First-principles data

bare α-Al2O3(0001), surface Al atom (bonded to 3 O, and to N of the adsorbate; 0.4 Å above the adsorbate-free surface's top heavy atom) beside reacted SiH3(NiPr2) (split into C6H16NSi (on Al and O) and H (on Al)), coverage 0.73 per nm²; r2SCAN ΔSCF on r2SCAN+rVV10 geometries (remark: its lab check passed, but had no case like this; other products may be lower); core-level Al 2p3/2 binding-energy shift (relative to the substrate's own line): 0.27 eV; initial-state part of the Al 2p3/2 shift (relative to the substrate's own line): 0.09 eV; final-state (screening) part of the Al 2p3/2 shift (relative to the substrate's own line): 0.18 eV